Simulation summary

Calculations on NaPaPuS4 (Imma) with HSE yield a calculated Eg^dir of 1.63 eV.

Calculations on Ti₁₀Ge₃As₃ (P6̄2m) with r²SCAN yield a principal EFG component Vzz at the Ge site of 7.36 ×10²¹ V/m², a ηQ(Ge) of 0.72, a Ge quadrupolar coupling magnitude of 34.9 MHz, a maximum germanium nuclear quadrupole resonance (NQR) frequency of 5.56 MHz, a principal EFG component Vzz at the As site of 6.79 ×10²¹ V/m² and a ηQ(As) of 0.80.

Calculations on Dy₂FeGa₈ (P4/mmm) with r²SCAN yield a modulus of rigidity of 52.0 GPa, a tensile modulus of 128 GPa, a Poisson ratio of 0.23, a crystallographic density Dx of 7.93 g/cc, a bulk modulus B of 80.0 GPa and a universal anisotropic index of 0.07.

Calculations on Rb₃Ag₂HAs₄O₁₄ (P1̄) with r²SCAN yield a hole effective mass along [100] of 1.6 m_e.

With r²SCAN+rVV10, we obtain for NaBaSeF (P4/nmm) an average Bader volume of Na of 9.8 Å³, an average Bader volume of Ba of 26.0 Å³, an average Bader volume of Se of 44.6 Å³ and an average Bader volume of F of 15.0 Å³.

With r²SCAN+rVV10, we obtain for RbUTaS₆ (P312) a S 3p orbital occupancy per atom of 4.4 and a barycentre of the filled part of the S 3p band referenced to the valence band edge Ev of -1.85 eV.

Calculations on La₂CoMnO₆ (C2/m) with r²SCAN+U yield an average spin moment per Co atom including induced moments of 3 μ_B and an average spin moment per Mn atom including induced moments of 3 μ_B.

With HSE, we obtain for RbLiCdSe2 (I-4m2) a calculated energy gap of 2.47 eV.

With r²SCAN, we obtain for KNaRhF₆ (P312) a Curie–Weiss temperature of -1.6 K.

With r²SCAN+U+rVV10 shifted to the HSE06 gap, we obtain for NH4CoPO4·H2O (Pnma) a refractive index na at 589 nm of 1.62, a RI at 589 nm (along b) of 1.64 and an index of refraction along c at a wavelength of 589 nm of 1.65.

Calculations on C₁₂H₁₂N₂O₇ (P2₁2₁2) with r²SCAN+rVV10 yield an E_hull of 173 meV atom⁻¹, a cohesion energy of 5.06 eV per atom and a crystallographic density Dx of 1.63 g/cc.

With r²SCAN, we obtain for YTa₂Ge₂ (I4/mmm) a modulus of rigidity of 54.3 GPa, a tensile modulus of 144 GPa, a Poisson ratio of 0.33, a crystallographic density Dx of 10.2 g/cc, a bulk modulus B of 139 GPa and a universal anisotropic index of 6.9.

Calculations on Ba4Fe2S4I5 (I4/m) with HSE yield a calculated Eg^dir of 2.47 eV and a calculated electronic band gap Eg with SOC included of 2.41 eV.

Calculations on CaPd₃ (I4/mmm) with r²SCAN yield an unscreened free-carrier plasma energy ħω_p of 3.76 eV, a minimum unscreened ħω_p over polarizations of 2.74 eV, a lowest plasmon energy ħω_pl of 8.75 eV, a total solar absorptance of an opaque surface of 46 %, a luminous transmittance T_lum for a 10 nm thin film of 27 % and a width of the energy range where the principal components of Re ε differ in sign of 0.00 eV.

With r²SCAN, we obtain for Zr₂Zn₃Al₃ (Pmmm) a closest Zn–Al contact distance of 2.83 Å and a closest Zr–Al contact distance of 2.85 Å.

With r²SCAN, we obtain for Y₃PdAl₅ (P6̄2m) an Y 4d partial density of states at the Fermi level per eV per Y atom of 0.48, a Pd 4d partial density of states at the Fermi level per eV per Pd atom of 0.11 and an Al 3p partial density of states at the Fermi level per eV per Al atom of 0.17.

Calculations on Cu₂ZnO₄ (R3m) with r²SCAN yield a heat of formation of -0.85 eV per atom.

Calculations on Gd2Zn6Ge3 (P-62m) with r²SCAN yield an imaginary part of the interband dielectric function at 3 eV of 25 and an imaginary part of the interband dielectric function at 5 eV of 8.5.

With r²SCAN, we obtain for HfTiZn2 (P4/mmm) a bulk elastic modulus of 125 GPa.

With r²SCAN+U, we obtain for Ca₂Mn₂O₇ (P1̄) an elastic modulus c44 of 26.7 GPa, an elastic modulus c55 of 50.0 GPa, an elastic modulus c66 of 39.6 GPa, an elastic modulus c14 of -4.0 GPa, an elastic modulus c15 of -21.2 GPa and an elastic modulus c16 of -26.4 GPa.

Calculations on Ag₃AuIn₃O₈ (P1̄) with r²SCAN yield an elastic modulus c45 of 0.4 GPa, an elastic modulus c46 of -0.2 GPa and an elastic modulus c56 of 0.0 GPa.

With r²SCAN with spin–orbit coupling, we obtain for MoN₂ (P6̄m2) an Eg (r2SCAN+SOC) of 0.98 eV.

With r²SCAN, we obtain for Zr₅Pb₃ (P6₃/mcm) a bulk elastic modulus of 105 GPa.

Calculations on Rb₂CdSnSe₄ (I4̄2m) with r²SCAN+rVV10 yield a mean net atomic charge of Rb from Bader analysis of 0.80 e, a mean net atomic charge of Cd from Bader analysis of 0.79 e, a mean net atomic charge of Sn from Bader analysis of 1.27 e and a mean net atomic charge of Se from Bader analysis of -0.91 e.